First-principles data

| crystal | space group | functional | average distance from Ta to its 7 nearest neighbors [angstrom] | average distance from Nb to its 7 nearest neighbors [angstrom] |
|---|---|---|---|---|
| TaNbPdS6 | Cm | r2SCAN+D3(BJ) | 2.499 | 2.506 |